With GGA-PBEsol, we obtain for Sc4Te5Se (space group C2) a ΔH_mix relative to Sc₂Te₃ (R3̄c) and Sc₂Se₃ (R3̄c) of 11.72 meV/atom.
Calculations on Sc₄Te₃Se₃ (space group C2) with OFR2 (remark: doubtful: it includes the strain energy of another functional's geometry) yield a ΔH_mix relative to Sc₂Te₃ (R3̄c) and Sc₂Se₃ (R3̄c) of 34.74 meV/atom.